First-principles data

Crystal & Symmetry & System & Functional & Remark & Isotropic ²⁹Si hyperfine coupling a [MHz] & Axial ²⁹Si hyperfine coupling b (A∥ = a + 2b) [MHz] \\
\hline
4H-SiC & P63mc & vanadium (V, which isn't a vacancy) on Si's site next to interstitial H, 4H polytype, charge +1, spin 1/2, on the quasi-cubic site of Si, about C1 symmetry, nucleus: Si with 4 C at 1.85 to 1.95 Å and 1 V at 2.58 Å, 2.58 Å from the atom with the most spin & DD-PBE0 on HSE06 geometries & the isotropic part lacks core polarization & -15.0 & -0.50 \\
diamond cubic silicon & No. 227 & pair made of C on a lattice site and In on a lattice site (C_Si–In_Si), charge 0, spin 1/2, about Cs symmetry, nucleus: Si with 4 Si at 2.34 to 2.36 Å, 3.77 Å from the atom with the most spin, mean of 2 alike & r2SCAN on HSE06 geometries & the cell is far too small for this state; the isotropic part lacks core polarization & -4.02 & -2.12 \\